Computed values

formula, symmetry, case, theory, remark, result
amorphous oxide of In and Zn in the atomic ratio 1:3, -, "O atom (bonded to 2 In and 2 Zn at 2.00 to 2.16 Å), defect-free, quenched sample 3", r²SCAN, such values missed their lab check; a learned potential made the glass, nuclear quadrupole coupling constant C_Q of ¹⁷O 2.49 MHz; electric-field-gradient (EFG) asymmetry η 0.59
additional F atom in a-Ti35Al15N50, -, "in one cell, at the most stable site, with nearby atoms Al 1.82, Al 1.97, Ti 2.27 Å away, without zero-point energy", RPBE on rescaled r²SCAN geometries, not checked against measurements; a learned potential made the glass, "solution energy per atom at the energetically most favourable site, relative to F2(g) -4.37 eV"
adsorption system SiH2OC(CH3)(CHC(CH3)(O)) on rhodium (211), -, -, optB88-vdW//rev-vdW-DF2, "the same calculation in rev-vdW-DF2 missed its lab check; some starts fell apart, so it may be short-lived", "ΔE_form (ref. CH4(g), H2O(g), SiH4(g), H2(g)) 1.46 eV"
the reaction Mo(acac)3(g) + 15/2 CH3CH(CH3)OH(g) → Mo(s) + 15/2 CH3C(CH3)O(g) + 2 CH3CHO(g) + 4 CO(g) + 7 CH4(g), -, acac: acetylacetonate, ωB97M-V with measured sublimation enthalpies, this method missed its lab check, ΔH_rxn(298 K) 3.34 eV
adsorbed N2 on Ni/Si-terminated NiSi(111), -, -, optB88-vdW//rev-vdW-DF2, the same calculation in rev-vdW-DF2 missed its lab check, adsorption energy ΔE_ads (exothermic negative) -0.25 eV; E_form using NH3 gas and H2 gas as references 1.30 eV
isolated system of one neutral phosphorus atom and one neutral mercury atom, -, "lowest electronic state found, head-on collision, by centre-of-mass energy", scalar-relativistic r²SCAN, not checked against measurements, distance of closest approach r_0 at E = 1000 eV 0.594 Å; distance of closest approach r_0 at E = 3000 eV 0.4152 Å
gaseous Ca(OH)2, -, name: dihydroxocalcium, ωB97M-V//ωB97X-D3(BJ), not checked against measurements, ionization energy without geometry relaxation 9.80 eV; adiabatic IP 8.89 eV; adiabatic electron affinity 0.20 eV; anion vertical detachment energy 0.34 eV
clean C54-TiSi2(001), -, "surface Ti atom (bonded to 8 Si, and to Cl and Ti of the adsorbate; level with the adsorbate-free surface's top heavy atom; one of 2 alike) beside reacted TiCl4 (split into Cl3Ti (on Si and Ti) and Cl (on Ti)), coverage 0.64 per nm²", r²SCAN+rVV10, "the thin slab distorts; the surface is metastable, as it has a lower form; other products may be lower", minimum Ti–Si bond length 2.58 Å; maximum Ti–Si bond length 2.93 Å; Ti–Cl bond length to the adsorbate 2.47 Å; Ti–Ti bond distance to the adsorbed species 3.09 Å
SiF3CH3 adsorbed on the Si-terminated (112) surface of tetragonal MoSi2, -, -, rev-vdW-DF2, this method missed its lab check, "adsorption energy ΔE_ads (exothermic negative) -0.30 eV; ΔE_form (ref. CH4(g), SiH4(g), HF(g), H2(g)) -4.17 eV"
"yttrium-doped Hf0.5Zr0.5O2, monoclinic P21/c polymorph, 6.25% cation-site substitution, 1.56% of O sites vacant as compensation", -, "clamped to the polar phase's (111) plane at +1% biaxial strain, in its own lowest orientation, one quasi-random Hf15Zr15Y2O63 cell", r²SCAN+rVV10, the monoclinic phase is strongly distorted, "average dynamical charge of Y, Born (transverse) 3.95 e; average dynamical charge of Hf, Born (transverse) 5.21 e; average dynamical charge of Zr, Born (transverse) 5.29 e; average dynamical charge of O, Born (transverse) -2.62 e"
gaseous IrMe(CO), -, name: carbonyl(methyl)iridium, PBE0-D3(BJ)//ωB97X-D3(BJ), "not checked against measurements; includes a large, rough spin-orbit shift", adiabatic electron affinity 2.09 eV
cleavage of the Ge–Si bond by HF in water for the Ge(GeH3)2(OH)-SiH3 cluster model of SiGe, -, "3 further explicit waters, etchant at 1 mol/L, direct path with no adduct", ωB97M-V/SMD//B3LYP-D4, this method missed its lab check; ωB97M-V's barriers for Ge and SiGe are far above those from measured etch rates, activation free energy at 25 °C (largest rise from the reactants or any earlier minimum) 151.1 kJ mol⁻¹; log10(k_Eyring/s⁻¹) per bond at 25 °C with 1 mol/L etchant -13.7; log_10 of the per-bond second-order Eyring rate constant (M⁻¹ s⁻¹) at 25 °C in the dilute limit -13.7
hydroxylated monoclinic HfO2 (-111) facet with 2.3 terminal OH and 2.3 μ-OH groups per nm², -, "surface Hf atom (bonded to 6 O and H, and to C of the adsorbate; 1.5 Å below the adsorbate-free surface's top heavy atom; one of 2 alike) beside intact adsorbed AlMe3, coverage 0.76 per nm²", PBEsol ΔSCF on r²SCAN+rVV10 geometries, "its lab check passed, but had no case like this; its calibration, in a metal, may not carry over; less sure for a transition metal in a compound", Hf 4f7/2 XPS peak position on a binding-energy scale zeroed at the adsorbate-free surface's vacuum level and calibrated with one measured line 20.98 eV
"hydroxylated bixbyite In2O3(111), with 3.4 bridging OH per nm²", -, "reaction O-H* + InCp → O-In* + CpH (first ligand exchange), 1.78 nm² cell", HSE06-D3(BJ)//r²SCAN+rVV10, r2SCAN+rVV10 missed its lab check on barriers; a higher saddle may lie on the way; a lower path may exist; its electronic state is in doubt, ΔE‡ (from the adsorbed state) 1.22 eV
amorphous SiO2 surface with an OH density of 4.1 nm⁻², -, "Mo(C6H6)2 adsorbed on a full inhibitor layer of (dimethylamino)trimethylsilane (bound by SiMe3(NMe2) + H* → SiC3H9* + C2H7N; 2.8 per nm²), less one molecule per cell,, 1.45 nm² cell, gas at 10 Pa", transition-state theory on ωB97M-V//r²SCAN+rVV10, not checked against measurements; a structure isn't fully relaxed; one patch of a glass that a learned potential made; the slab has a lower form; with estimated vibrations, "log10 θ_eq of the intact molecule at 250 °C, neglecting reactions -5.6"
elemental silicon (Si), Fd-3m, "cleavage along the (211) plane, a cut that shares one atomic plane's atoms between the two sides", PBEsol on rescaled r²SCAN geometries, "not checked against measurements; may be of another magnetic state; this cut was chosen for its relaxed work, and a flat one may break fewer bonds", "rigid decohesion energy (sum over both surfaces, no relaxation) 4.15 J/m^2; σ_max of the rigid traction–separation curve (estimated at the r²SCAN peak position) 24.3 GPa"
elemental gallium (Ga), Cmcm, "r2SCAN structure, axes a < c < b", r²SCAN+SOC + Boltzmann transport with a constant mean free path, the same calculation in r2SCAN missed its lab check; the lattice has imaginary phonons at 295 K in one or more functionals; the mean Hall coefficient's sign depends on the scattering that is assumed, "ordinary low-field Hall coefficient R_H for B ∥ a at 295 K (negative for electrons) 0.046 ×10⁻¹⁰ m³/C; ordinary R_H at 295 K (H ∥ b, low-field limit, negative if electron-like) 0.192 ×10⁻¹⁰ m³/C; initial slope dρ_H/dB of the ordinary Hall resistivity at 295 K for B ∥ c (negative if electron-like) -0.341 ×10⁻¹⁰ m³/C; direction-averaged ordinary low-field Hall coefficient R_H at 295 K (negative for electrons) -0.034 ×10⁻¹⁰ m³/C"
an O vacancy holding two H in amorphous InGaZnO4 of low density (5.24 g/cm³), -, -, HISS, a learned potential made the glass; not checked against measurements, "site-to-site standard deviation of the +2/0 thermodynamic transition level 0.13 eV; standard deviation of the (+2/0) charge transition level over sites, after any downhill hop in each charge state 0.28 eV"
the gas-phase dissociative ionization e⁻ + Nb(NtBu)H → NbH + NtBu⁺ (rearranged) + 2 e⁻, -, -, ωB97M-V//ωB97X-D3(BJ), "not checked against measurements; unsure, as CCSD(T) disagrees", 0 K thermochemical threshold energy 11.27 eV
ZrN, Fm-3m, "randomly placed Al atoms on Zr sites, 12.0 per 100 lattice sites, or 24% of the Zr sites, atoms at rest, averaged over directions", r²SCAN + Kubo-Greenwood on PBEsol geometries, not checked against measurements, residual resistivity ρ_0 77.1 uOhm cm; specific residual resistivity of the defects ρ_0/c 6.4 μΩ cm per % of sites
Cu2O(100) with 5.6 bridging OH per nm² (a model of copper's native oxide), -, "full inhibitor layer of butanethiol (bound by BuSH + OH* → C4H9S* + H2O), 1.43 nm² cell, 5.6 molecules per nm²", rev-vdW-DF2//r²SCAN+rVV10, r2SCAN+rVV10 missed its lab check on layers' densities and losses, mean energy of reaction per molecule -1.25 eV; energy change on re-adsorption of the most loosely bound inhibitor molecule -1.42 eV
amidinate ligand loss from Al(CH3CH(CH2)CH3)(Me-amd)* to give Al(CH3CH(CH2)CH3)* and Me-amd* on Al/Sc-terminated Al3Sc(111), -, "Me-amd: N,N'-dimethylacetamidinate", harmonic transition-state theory on rev-vdW-DF2, this method missed its lab check on barriers; DFT didn't follow the whole path, "log10 of the rate constant of the forward reaction in s⁻¹ at 200 °C 7.4; log10 of the rate constant of the forward reaction in s⁻¹ at 300 °C 8.1; log10 of the rate constant of the forward reaction in s⁻¹ at 400 °C 8.6; log10(k_rev/s⁻¹) at 300 °C, per site at unit coverages 9.4"
gas-phase reaction HfCl3(NHEt) → HfCl3(NH2) + C2H4, -, -, transition-state theory on r²SCAN-D4//PBE0-D3(BJ), not checked against measurements, log10 of the high-pressure-limit rate constant in s⁻¹ at 200 °C -18.4; log10 of the high-pressure-limit rate constant in s⁻¹ at 300 °C -12.8; log10 of the high-pressure-limit rate constant in s⁻¹ at 400 °C -8.8
O⁻ production from gas-phase ClO by electron attachment with Cl atom loss, -, -, CCSD(T)//ωB97X-D3(BJ), not checked against measurements, 0 K thermochemical threshold energy 1.21 eV